1. MoPt2SiGe2 in Pmc21: HSE06 (remark: doubtful: it includes the strain energy of another functional's geometry) E_f -0.58 eV per atom
2. rhombohedral RbLi2BiCl6(11-20) slab in R-3, film 6.6 angstroms in thickness: EV93 (remark: doubtful: the cells may differ in a second way, such as a distortion that only some of them made, so their differences needn't come from the stated change) electron affinity (EA) 2.97 eV
3. monoclinic Ir3PtGe4 in Pm, neutral Ir vacancy (V_Ir) (site 1 of 3), 32-atom supercell: r2SCAN mean outward relaxation of the nearest neighbours around the defect -0.053 Å, largest atomic shift in the host crystal 0.218 Å
4. Na4BaAs2 in R-3m, neutral Ba-on-Na antisite (11-fold site), 28-atom cell, from the pure elements: r2SCAN ΔEf 0.33 eV
5. tetragonal Sc5ZrAu4(110) slab in P4/mmm, film 4.7 angstroms in thickness: PBEsol surface energy γ 1.25 J/m^2
6. HfMo2Ga2, (100) film, about 10 Å thick (on the ordered crystal's own axes): HSE06 DOS within ~0.2 eV of EF 0.483 states/eV per atom
7. orthorhombic Ti2As(001) slab in Pnma, film 12.2 angstroms in thickness: HSE06 DOS within ~0.2 eV of EF 0.531 states/eV per atom
8. tetragonal SrRuNiSi2(100) slab in I-4m2, film 6.0 angstroms in thickness: HSE06 work function Φ 3.81 eV
9. BaIrGe in P4/nmm, As substituting for Ge, 1 in 16: BEEF-vdW (remark: doubtful: it includes the strain energy of another functional's geometry) substitutional energy -0.31 eV
10. BaSrH2Br4 in Pm: PET-OMAD-S+D3(BJ) (machine-learned potential) polycrystalline shear wave velocity 1.538 km s⁻¹, Debye temperature (elastic) 173.6 K
11. cubic PdCuAl2(110) slab in Fm-3m, film 6.4 angstroms in thickness: r2SCAN surface energy γ 1.25 J/m^2
12. hexagonal TaMoSi in P-62m, As substituting for Si (As_Si) (6-fold site), site fraction 1/9: HISS DOS within ~0.4 eV of EF 0.200 states/eV per atom
13. C14 YRu2(10-10) slab, film 9.0 angstroms in thickness: r2SCAN work function Φ 3.07 eV
14. TiZn3, (0001) thin film, approximately 8 Å thick, with Ag on the outermost Zn sites: HISS theoretical Eg 0.00 eV
15. CaYNi4Si4 in Cmmm, Au substituting for Ni, 1 in 12: AM05 (remark: doubtful: it includes the strain energy of another functional's geometry) substitutional energy 0.67 eV
16. trigonal Au6GeBi2(0001) slab in P-3m1, film 17.4 angstroms in thickness: HSE03 DOS within ~0.2 eV of EF 0.310 states/eV per atom
17. orthorhombic ZnInNO in Pca2_1: PBEsol threshold energy for strong absorption (10 per micrometer) 1.849 eV, R at 589 nm 19.37 %, refractive index at 589 nm 2.408, k at 589 nm 0.576, refractive index at 193 nm 1.853, k at 193 nm 1.199
18. tetragonal Ti2IrRh9 in P4/mmm, neutral Rh vacancy (V_Rh) (site 4 of 4), 48-atom supercell: r2SCAN DOS within ~0.4 eV of EF 0.890 states/eV per atom
19. tetragonal TaNbIn in I4mm, Pb substituting for In (Pb_In), site fraction 1/9: r²SCAN+SOC (remark: doubtful: it includes the strain energy of another functional's geometry) substitutional energy 0.39 eV
20. orthorhombic Zr3Pt2PdAlIn2 in Amm2: HSE06 E_f -1.00 eV per atom
21. trigonal GaAl3N3Sb in P3m1: HSE06 (remark: doubtful: it includes the strain energy of another functional's geometry) E_f -0.94 eV per atom
22. FrKCl2 in R-3m, Na substituting for K, 1 in 7: BEEF-vdW theoretical widest gap in the density of states around EF 4.612 eV, theoretical gap between the highest occupied and lowest unoccupied levels 4.612 eV
23. WMoSe2Te2 in P3m1, Bi substituting for Te (site 2 of 4), 1 in 12: r²SCAN0 (remark: doubtful) theoretical widest gap in the density of states around EF 0.406 eV, theoretical gap between the highest occupied and lowest unoccupied levels 0.000 eV, M_tot per cell 1 Bohr magnetons
24. tetragonal BaPt2As2 in I4/mmm, neutral Ba vacancy (V_Ba), 30-atom supercell: r2SCAN DOS within ~0.4 eV of EF 0.406 states/eV per atom
25. trigonal Nb3V2C2N3 in P3m1, neutral Nb vacancy (Vac_Nb) (site 3 of 3), 40-atom supercell: r2SCAN DOS within ~0.4 eV of EF 0.432 states/eV per atom
26. orthorhombic Pb8Sn2S8TeSe in Amm2: PBEsol average volume per atom 26.4 A^3/atom
27. orthorhombic RuNi3Si8 in Fmmm, In substituting for Si (In_Si), site fraction 1/16: vdW-DF-cx DOS within ~0.4 eV of EF 0.268 states/eV per atom
28. C11b MoGe2, Ta substituting for Mo (Ta_Mo), site fraction 1/9: HSE06 substitutional energy 0.12 eV
29. tetragonal InCrFBr2 in P4/mmm: r2SCAN DOS within ~0.4 eV of EF 0.140 states/eV per atom, spin polarization ratio near the Fermi energy 99.13 %, maximum local spin moment 3.285 Bohr magnetons
30. hexagonal Sc3Ru2IrAl3 in P-62m, neutral Sc vacancy (V_Sc), 27-atom supercell: HISS DOS within ~0.4 eV of EF 0.448 states/eV per atom
31. trigonal HfZr4Se7Te3 in P3m1: rVV10 K0 32 GPa
32. Cs3GaAs2 in C2/c: PBEsol+D3(BJ) E_f -0.53 eV per atom